Formula & Symmetry & System & Method & Remark & Bulk modulus [GPa] & observed \\
\hline
CrV2ZnN & P4/mmm & on the lattice of CrFe2ZnN & SevenNet-0 (machine-learned potential) & - & 352 & - \\
Fe₂PtPdNi₂ intermetallic & P4/mmm & - & DFT-PBEsol & - & 219 & - \\
barium cobalt silver nitride (Ba₂CoAgN) & P4/mmm & - & DFT-PBEsol & - & 63 & - \\
ordered Ta₀.₅Nb₀.₅C & P-6m2 & - & DFT-PBEsol & - & 328 & - \\
CdSr2O3 & C2/c & - & MACE-MPA-0 (machine-learned potential) & - & 91 & - \\
Ni₃Zn₃Ga₂ intermetallic & Pmmm & - & DFT-PBEsol & - & 148 & - \\
La3AgO6 & P2/m & - & SevenNet-0+D3(BJ) (machine-learned potential) & - & 97 & - \\
CaAl₂ intermetallic & R-3m & - & DFT-r2SCAN & doubtful: the k-mesh, or the interpolation on it, may be too coarse & 27 & CaAl2 (Fd-3m): bulk modulus 47 GPa \\
Co5Al6 & Immm & - & PET-OMat-S (machine-learned potential) & - & 156 & - \\
MgLi₂SiS₄ & I-42m & - & N12 & - & 48 & - \\
hafnium tantalum boride (Hf₂TaB₆) & P6/mmm & - & PET-MAD-S 1.6 (machine-learned potential) & - & 217 & - \\
TiFe₄Al₈ intermetallic & I4/mmm & at 5 GPa & DFT-PBEsol & - & 161 & - \\
BaPtCdGa₂ intermetallic & I-4m2 & - & PET-OMat-S (machine-learned potential) & - & 48 & - \\
ordered Mg₀.₄Cd₀.₆Se & I-4m2 & - & DFT-PBEsol & - & 50 & - \\
TaCu₅ intermetallic & C2/m & - & MACE-MPA-0 (machine-learned potential) & - & 143 & - \\
thallium uranium fluoride (TlUF₆) & R-3 & - & SevenNet-0 (machine-learned potential) & - & 14 & - \\